First-principles data

According to DFT-r2SCAN, Na2Mn4CdP4 (space group Pmm2) has a maximum on-site magnetic moment of 3.84 Bohr magnetons, a saturation magnetization of 0.00 T and an energetic preference for ferromagnetism over the lowest-lying alternative ordering of -485 meV per magnetic atom. At the DFT-PBE level, MoS2 (space group Imm2) shows a calculated bandgap energy of 0.00 eV.